DFT results

EV93 predicts that epsilon-Co3N (biaxially strained by +1.6% in the (10-10) plane) has a net magnetic moment μ of 0.76 μB/atom.
GGA-PBEsol predicts that Mn3Ta2Ge (space group No. 166) (120° spin structure) has a net magnetic moment μ of 0.00 μB/atom.
GGA-PBEsol predicts that AlPrBaO4 (space group No. 107) has a net magnetic moment μ of 0.29 μB/atom.
GGA-PBEsol predicts that ReCs2F6 (space group No. 164) (biaxially strained by -0.75% in the (0001) plane) has a net magnetic moment μ of 0.33 μB/atom.
GGA-PBEsol gives Cd2Mn2SSe3 (space group P1) (-1.2% uniaxial strain along [001]) a net magnetic moment μ of 0.00 μB/atom.
AM05 gives SnGaPu (space group No. 191) a net magnetic moment μ of 1.86 μB/atom.
MS1 predicts that Al5Ni2PtCo2 (space group No. 38) has a net magnetic moment μ of 0.20 μB/atom.
LDA gives WC-type VC a net magnetic moment μ of 0.00 μB/atom.
r²SCAN gives RuCo6Ni (space group P4/mmm) a net magnetic moment μ of 1.70 μB/atom.
r²SCAN gives CoIr9Ru2 (space group No. 123) (biaxially strained by -1% in the (100) plane) (remark: doubtful) a net magnetic moment μ of 0.17 μB/atom.
r²SCAN-L predicts that Co6PtPd (space group P4/mmm) (+1.2% uniaxial strain along [110]) has a net magnetic moment μ of 1.42 μB/atom.
SOGGA11 predicts that NiAgCo2 (space group No. 123) has a net magnetic moment μ of 1.03 μB/atom.
HSE06 predicts that Fe2InGa3Se8 (space group C2) (spins ferromagnetic) has a net magnetic moment μ of 0.57 μB/atom.
r²SCAN predicts that AlCo3Ag3 (space group No. 160) (FM ordering) has a net magnetic moment μ of 0.70 μB/atom.
N12 gives Au5Ir (space group No. 12) a net magnetic moment μ of 0.09 μB/atom.
r²SCAN predicts that CoO (space group No. 216) (two-up, two-down spin sequence) has a net magnetic moment μ of 0.00 μB/atom.
LDA predicts that Mn3Ge (space group No. 194) (at 12 GPa) has a net magnetic moment μ of 0.82 μB/atom. In the lab, Mn3Ge (D0_22, I4/mmm) at ambient pressure shows a saturation moment per atom of 0.23 μB (298 K, composition Mn3.4Ge).
HSE06+D3(BJ) predicts that C10H24Cu2N4O8 (space group No. 2) (at 2 GPa) (remark: not the ground state) has a net magnetic moment μ of 0.04 μB/atom.
r²SCAN gives CuCo2Zn2O5 (space group No. 38) a net magnetic moment μ of 0.46 μB/atom.
TASK predicts that WCoPb2O6 (space group No. 12) has a net magnetic moment μ of 0.30 μB/atom.
vdW-DF-cx predicts that FeBa2F6 (space group No. 139) (FM ordering) has a net magnetic moment μ of 0.44 μB/atom.
HSE06 gives CrNb3Zr2N6 (space group No. 156) (FM ordering) a net magnetic moment μ of 0.16 μB/atom.
AM05 gives ReMnSr2O6 (space group No. 225) (at 4 GPa) (remark: doubtful) a net magnetic moment μ of 0.17 μB/atom. In the lab, ReMnSr2O6 (double perovskite, P21/c) at ambient pressure shows a saturation moment per atom of 0.28 μB (4.2 K, at 5 T).
HSE06 predicts that Ir2NpSi2 (space group No. 129) (remark: not the ground state) has a net magnetic moment μ of 0.79 μB/atom.